Calculated properties

r2SCAN meta-GGA gives intermetallic Y6Ag3AuIn2 (I4mm) a density of 7.221 g/cm³, a mean distance to the nearest neighbour of 3.139 Å, a lattice constant a of 5.144 Å, a lattice constant c of 22.31 Å, a mean distance from Ag to its 8 nearest neighbours of 3.139 Å and a mean distance from Au to its 8 nearest neighbours of 3.124 Å.